{"compound": "PtNiGeSi", "space_group": "Pmm2", "system": "P = 5 GPa", "method": "HSEsol", "density of states within about 0.2 eV of the Fermi level [states/eV per atom]": 0.166, "mean Fermi velocity [10⁵ m/s]": 8.004}
{"compound": "Co4PdPt3 intermetallic", "space_group": "I4/mmm", "method": "HSEsol", "remark": "doubtful: it relaxed to a cell whose proportions differ from the given one's by over 8%", "density of states within about 0.2 eV of the Fermi level [states/eV per atom]": 0.336, "spin polarisation near the Fermi level [%]": -40.71, "largest spin moment on one atom [μB]": 2.417}